crystal & symmetry & case & method & computed energy gap [eV] & observed \\
\hline
CdAl4As4S & R3m & - & HSE06 hybrid DFT & 2.27 & - \\
CaAu2Si2 & I4/mmm & lattice parameters set to CaAu2Ge2 values & OFR2 & 0.00 & - \\
Ba2SrY4O9 & R3 & - & DD-RSH-CAM & 6.43 & - \\
RhPt3 & Pmmm & - & HSEsol & 0.00 & - \\
La4HfZr3Ge4 & C2/m & - & DFT (PBEsol) & 0.00 & - \\
ordered HfTa0.5Nb0.5Ge & Immm & applied [001]–[010] shear of +3% & DFT (PBEsol) & 0.00 & - \\
V3Al & P4/mmm & biaxially strained by -2.4% in the (100) plane, cell otherwise fixed & HSE06 hybrid DFT & 0.00 & unstrained V3Al (A15, Pm-3n): band gap = 0 eV (a metal, no gap) \\
In6BAs7 & R3m & - & DFT-LDA & 0.00 & - \\